Simulation summary

When Hf0.5Zr0.5O2:Ca,Ta (6.25 and 12.5 cat%, respectively) in the monoclinic P21/c phase (stress-free, Hf13Zr13Ta4Ca2O64 SQS supercell, one configuration) is calculated with r2SCAN+rVV10, the mean Born effective charge of Ta is 6.13 e, the mean Born effective charge of Hf is 5.20 e, the mean Born effective charge of Zr is 5.29 e, the mean Born effective charge of Ca is 2.55 e and the mean Born effective charge of O is -2.59 e.